Computed values

formula & symmetry & case & lab value & theory & remark & result \\
\hline
Zr$_5$C$_2$As$_3$ & #166 & - & - & PBE & - & density of electronic states g(E) within roughly 0.2 eV on either side of the Fermi level 0.334 states/eV per atom \\
SrAuAs & #194 & under biaxial strain of +3% in the (10$\bar{1}$0) plane, other dimensions fixed & - & vdW-DF-C09 & - & total energy per atom referenced to zero strain 17.77 meV/atom; mean in-plane stress (negative in compression) 3.613 GPa \\
AuIn & #156 & - & AuIn (phase not stated): formation enthalpy = -10.8 kcal/mol, or -0.234 eV/atom (298.15 K) & LDA & doubtful: it includes the strain energy of another functional's geometry & E$_f$ 0.0 eV atom⁻¹ \\
ordered Mg$_{0.5}$Cd$_{0.5}$Co$_2$O$_3$ & #8 & - & - & PBE & not the ground state & V/N 13 Å3/atom \\
InGaAlN$_3$ & #9 & +1.6% [010] uniaxial strain, lateral dimensions fixed & - & PBE & - & total energy per atom referenced to zero strain 2.799 meV/atom; longitudinal stress in uniaxial tension (+) or compression (−) 4.499 GPa \\
ordered Hf$_{0.25}$Zr$_{0.75}$O$_2$ & #38 & under biaxial strain of -3% in the (001) plane & - & PBEsol & - & m$_h$* (harmonic average over directions) 1.101 m₀; total energy per atom referenced to zero strain 38.04 meV/atom; mean in-plane stress (negative in compression) -18.91 GPa \\
CuSe & #186 & - & - & r2SCAN+D4 & - & calculated electronic band gap 0.0 eV \\
LiPSe$_2$ & #9 & under biaxial strain of +2.4% in the (100) plane, other dimensions fixed & - & GW (G0W0 from PBE) & - & calculated minimum direct energy gap 1.966 eV \\
PbZn$_4$S$_5$ & #160 & - & - & HSE06 & - & calculated minimum direct energy gap 1.990 eV \\
Ti$_2$Nb$_3$VN$_6$ & #8 & - & - & PBE & - & E$_f$ -1.2 eV atom⁻¹ \\
ordered GaTe$_{0.25}$Se$_{0.25}$S$_{0.5}$ & #156 & under biaxial strain of +1% in the (0001) plane & - & HSE06@PBE & - & calculated minimum direct energy gap 0.945 eV \\
TaNb$_2$C$_3$ & #12 & ordered, space group C2/m, 44% unlike pairs & - & r2SCAN & - & E$_f$ -0.6 eV atom⁻¹ \\